First-principles data

r2SCAN meta-GGA run on Na3Ta3O6(BO3)2 (P-62m) finished: enthalpy of formation = -2.78 eV atom⁻¹
r2SCAN meta-GGA run on CuRhF6 (P312) finished: enthalpy of formation = -1.76 eV atom⁻¹
r2SCAN meta-GGA run on ErZnAsO (P4/nmm) finished: enthalpy of formation = -2.06 eV atom⁻¹
r2SCAN meta-GGA run on Sc2Mg4Cu5Zn3 (R-3m) finished: enthalpy of formation = -0.13 eV atom⁻¹
r2SCAN meta-GGA run on GdTi2Ni3Sn3 (P3m1) finished: enthalpy of formation = -0.56 eV atom⁻¹
r2SCAN meta-GGA run on SrBe9O10 (R3) finished: enthalpy of formation = -2.88 eV atom⁻¹
r2SCAN+U run on PbFe2O4 (P6322) finished: enthalpy of formation = -1.45 eV atom⁻¹
r2SCAN+U run on MnGaO2(OH)2 (Fdd2) finished: enthalpy of formation = -1.71 eV atom⁻¹